## Pd3Se8 (space group P21)
r2SCAN meta-GGA results
bulk modulus K: 23 GPa